Simulation summary

At the revPBE+D3(BJ) level, Sn₂GeSi₃N₈ (space group No. 6) shows an average electron effective mass of 0.35 mₑ.
At the r2SCAN level, BaSrTi2O6 (space group P4/mmm) (+2.4% uniaxial strain along [100], other dimensions held) shows an average electron effective mass of 0.63 mₑ.
According to PBE, In₂Ga₃P₅ (space group No. 119) has an average electron effective mass of 0.07 mₑ.
According to PBE+D3(BJ), GaBNAs (space group No. 187) has an average electron effective mass of 0.17 mₑ.
At the BLYP+D3(BJ) level, Ga3Al2N5 (space group R3m) (+1.5% biaxial strain in the (0001) plane, other dimensions held) shows an average electron effective mass of 0.22 mₑ.
At the PBE level, Sr₂Cl₂BrI (space group No. 160) shows an average electron effective mass of 0.36 mₑ.
According to revPBE, PbCdSe₂ (space group No. 160) has an average electron effective mass of 0.27 mₑ.
In experiments on BaTiO3 (P4mm), the electron mass is 6.5 m_e (n-type). At the PBEsol level, cubic BaTiO₃ (space group No. 221) (-3% biaxial strain parallel to (110)) shows an average electron effective mass of 0.52 mₑ.
According to RPBE, NaSbF₆ (space group No. 225) (uniaxial ε_[110] = +1.6%, ε⊥ = 0) has an average electron effective mass of 0.96 mₑ.
According to optB88-vdW, Cs₂SnPbCl₆ (space group No. 123) (+2% biaxial strain parallel to (001)) has an average electron effective mass of 0.26 mₑ.
At the PBEsol level, MgHg2ZnTe4 (space group Pmm2) (remark: doubtful: the gap is so narrow that the bands may be inverted) shows an average electron effective mass of 0.03 mₑ.
At the PBE level, Pb2ZrTiO6 (space group P4/mmm) (remark: doubtful) shows an average electron effective mass of 0.26 mₑ.